First-principles data

Task: estimate the DFT-PBE result for the (001) surface of Pd2Ni3 in C2/m (10.9 Å film).
Answer: average DOS within approximately ±0.2 eV of the Fermi level 1.584 states/eV per atom, spin polarization near the Fermi level -78.75 % and largest single-site spin moment (m_max) 0.870 μB

Task: estimate the DFT-HSE06 result for a neutral Li interstitial in Ti5SiN8 in I-4 (28-atom cell).
Answer: calculated largest energy gap near the Fermi level 1.798 eV and calculated highest occupied to lowest unoccupied eigenvalue gap 0.000 eV

Task: estimate the DFT-PBE result for an YIn₂N₃(101̄0) slab in P3̄m1 (t_film = 11.8 Å).
Answer: average distance from each atom to its closest neighbor 2.258 Å, film thickness (nucleus to nucleus) 10.41 Å and shortest nearest-neighbor distance 2.155 Å

Task: estimate the MACE-MPA-0 (machine-learned potential) result for an In₃AsSb₂(112̄0) slab in P3m1 (t_film = 9.0 Å).
Answer: γ_surf 0.39 J/m^2